Computed values

[BEEF-vdW on rescaled rev-vdW-DF2 geometries] one zinc atom incorporated on the titanium sublattice of Al₃Ti at 1.3 Å below the aluminum-terminated (110) face, off-site relaxation of Zn (remark: the same calculation in rev-vdW-DF2 missed its lab check on pure metals): substitution energy (Zn taken from solid Zn, Ti returned to solid Ti) = 1.63 eV, segregation energy (from the like site 4.0 Å deep, negative if this site is favored) = -0.13 eV
[r2SCAN meta-GGA] amorphous In-Ga oxide (In:Ga = 1:1), 108 O atoms, defect-free, quenched sample 1 (remark: not checked against measurements; a learned potential made the glass): mean initial-state O 1s binding-energy shift (of the 29 bonded to 1 In and 2 Ga, relative to the mean of all) = -0.01 eV, mean initial-state O 1s binding-energy shift (of the 3 bonded to 1 In and 3 Ga, relative to the mean of all) = -0.10 eV
[DFT-LDA] ZrO₂, tetragonal, S.G. P42/nmc, cation sites 3.12% Sc and 3.12% Ta, zero stress, one Zr₃₀ScTaO₆₄ special quasirandom structure (SQS) (remark: not checked against measurements): mean optical permittivity = 5.60
[HSE06 hybrid DFT] Li2Sr3 (P42/mnm), r2SCAN structure (remark: the structure isn't fully relaxed): product ρλ of resistivity and mean free path (constant mean free path, along a) = 32.7 ×10⁻¹⁶ Ω m², product ρλ of resistivity and mean free path (constant mean free path, along c) = 29.7 ×10⁻¹⁶ Ω m², product ρλ of resistivity and mean free path (constant mean free path, from the conductivity's mean over directions) = 31.6 ×10⁻¹⁶ Ω m²
[transition-state theory on r²SCAN+rVV10] amorphous Si₃N₄, surface groups: 4.3 NH₂/nm² + 4.3 NH/nm², reaction N-H* + MoCl5 → N-MoCl4* + HCl at a full inhibitor layer of benzoic acid (bound by PhCOOH + NH2* → C7H5O2* + NH3; 4.3 per nm²), 1.16 nm² supercell, gas pressure 10 Pa (remark: not checked against measurements; a higher saddle may lie on the way; an unconfirmed saddle; its edge-sharing tetrahedra may be unusually reactive; one patch of a glass that a learned potential made; the by-product is still bonded; the slab has a lower form; with estimated vibrations): log10 of the reverse rate constant in s⁻¹ (400 °C) = 10.3
[B2GP-PLYP-D3(BJ)//ωB97X-D3(BJ)] electron-induced heterolytic cleavage RuBr(CO)₃ → Ru(CO)₃⁺ + Br⁻ in the gas phase (remark: not checked against measurements): thermochemical threshold energy at 0 K = 7.36 eV
[DFT-LDA] 2L H-MoTe₂ (parallel, AbA BcB → AbA CaC sliding), stacking order: bottom → top, anions: uppercase (remark: the same calculation in r2SCAN+rVV10 missed its lab check): width of a shear domain wall (Frenkel-Kontorova model) = 3.06 nm
[CCSD(T)//ωB97X-D3(BJ)] gas-phase dissociative electron attachment e⁻ + cod → C8H11⁻ (SMILES [CH]1/C=C\CC/C=C\C1) + H, parent molecule: 1,5-cyclooctadiene (remark: not checked against measurements): thermochemical threshold energy at 0 K = 3.03 eV
[HSE06 hybrid DFT] sapphire (aluminum(III) oxide), aluminum vacancy defect (VAl), spin state with total moment 2 μB for defect charge +1 and 3 μB for defect charge 0, metastable form of the defect at charge +1 (remark: may be a broken-symmetry spin state; the spin is unsure; such values missed their lab check): emission width at 0 K (electron capture at charge +1) = 0.54 eV
[B3LYP-D4/C-PCM with no outer waters] In(C₅H₇NO₄)(H₂O)₃⁺ (aq), distorted octahedral, singlet, ligand bound by 1 amine N and 2 carboxyl O; ligand, in any protonation state: L-glutamate: shortest bond length from In to the ligand's carboxyl O = 2.133 Å, longest bond length from In to the ligand's carboxyl O = 2.167 Å, bond length from In to the ligand's amine N = 2.239 Å, shortest bond length from In to water = 2.214 Å, longest bond length from In to water = 2.249 Å
[transition-state theory on HSE06-D3(BJ)//r²SCAN+rVV10] Cu₂O(100) with bridging OH at an areal density of 5.6/nm², standing in for copper's native oxide, reaction Mo(NtBu)2(NMe2)2 → Mo(NtBu)2(NMe2)* + NMe2* (with further changes of bonds; Mo(NtBu)2(NMe2)2 = bis(tert-butylimido)bis(dimethylamido)molybdenum), 1.43 nm² supercell, gas pressure 10 Pa (remark: r2SCAN+rVV10 missed its lab check on sticking probabilities; a lower path may exist; with estimated vibrations): log10 of the rate constant of the reaction from the adsorbed state in s⁻¹ (250 °C) = 1.4
[rev-vdW-DF2] P2 on the (101̄5) surface of ruthenium (remark: this method missed its lab check; some starts fell apart, so it may be short-lived): formation energy (against PH3(g) and H2(g)) = -4.18 eV
[ωB97M-V without VV10//ωB97X-D3(BJ)] gaseous ScEtCl2, name: dichloro(ethyl)scandium: dipole moment = 2.96 D
[RPBE] Σ9 (114)[1-10] symmetric tilt grain boundary in rock-salt TaC (remark: not checked against measurements): work of separation = 2.54 J/m²
[r²SCAN + spin-orbit coupling] tetragonal BaPd₂Sb₂ (P4/nmm), r2SCAN-optimized geometry: product ρλ of resistivity and mean free path (constant mean free path, along a) = 14.1 ×10⁻¹⁶ Ω m², product ρλ of resistivity and mean free path (constant mean free path, along c) = 75.4 ×10⁻¹⁶ Ω m², product ρλ of resistivity and mean free path (constant mean free path, from the conductivity's mean over directions) = 19.3 ×10⁻¹⁶ Ω m²
[r²SCAN (VASP)] cubic elemental silicon (Fd3̄m), Sb solute atom at an Si lattice site, coherent TB on (111),, net charge 0, dopant plus its carrier, as at high doping levels: relaxation volume (far from the fault) = 9.6 Å³